Calculated properties

high-temperature barium metasilicate, (100) surface plane, outermost layer SiO, subsurface Ba2O4 by r2SCAN meta-GGA → calculated gap at face 4.06 eV
La1 Sr1 Zn10 (space group Pmmm, #47), (001) surface plane, outermost layer SrZn, subsurface Zn and, on the other side, outermost layer Zn, subsurface 2 Zn by r2SCAN meta-GGA → mean surface energy 0.94 J/m², mean tensile surface stress averaged over directions 1.1 N/m